DFT results

[rev-vdW-DF2] Ta(HF)NF2 adsorbed on N-terminated ε-TaN(10-11) (remark: some starts fell apart, so it may be short-lived): Ta-N bond length within the adsorbate = 1.97 Å